Simulation summary

Formula & Symmetry & Theory & Formation energy [eV per atom] \\
\hline
beryllium gold bromide (BeAu$_{2}$Br$_{4}$) & I$\bar{4}$2m & PET-OMAD-S (machine-learned potential) & -0.40 \\